With r2SCAN+rVV10, we obtain for a single Cu atom adsorbed on the Ag(111) surface at a biaxial tensile strain of 3% a shortest distance to an Ag atom at the transition state of the lowest-barrier hop of 2.46 Å, an adatom height at the transition state of the easiest hop, relative to the clean surface's outermost atom of 1.74 Å, a Bader charge at the saddle point of the lowest-barrier hop of 0.03 e and an adatom spin moment magnitude (Hirshfeld) at the lowest-barrier hopping saddle point of 0.00 μ_B.